HISS run on N₂ interstitial in amorphous In-Ga oxide with a cation ratio of In:Ga = 1:2, at a site beside a void where it rests at charge 0 as an N2 molecule, with N bonded to no metal, and N bonded to no metal, Fermi level at the conduction band minimum, against N2 gas (remark: a learned potential made the glass; not checked against measurements; without dispersion; one site in one model) finished: defect formation energy, q = 0 = 2.47 eV
RPBE//rev-vdW-DF2 run on BH2 adsorbed on Mo(110) precovered with 7.1 F per nm², 1.12 nm² cell (remark: the same calculation in rev-vdW-DF2 missed its lab check on clean surfaces; the layer rearranges into a higher form than its reference, and a lower one may exist) finished: formation energy (reference species: BH₃(g), H₂(g)) = -1.23 eV, ΔΔE_ads vs. clean surface (positive = weaker binding) = 0.83 eV
r2SCAN+rVV10//rev-vdW-DF2 run on ScI₂ on the mixed aluminum/scandium-terminated Al₃Sc (111) surface (remark: the same calculation in rev-vdW-DF2 missed its lab check) finished: formation energy relative to Sc(s), HI(g) and H₂(g) = -5.38 eV
r2SCAN run on substitutional F at the O site in a-InGaZnO with In:Ga:Zn = 1:4:1, at an O site originally bonded to Ga at 1.81 Å, Ga at 1.91 Å, In at 2.12 Å, Fermi level at the conduction band minimum, against ½F2 and ½O2 (remark: a learned potential made the glass; not checked against measurements; one site in one model; in a larger cell the conduction band may take its electrons) finished: defect formation energy, q = -1 = 0.94 eV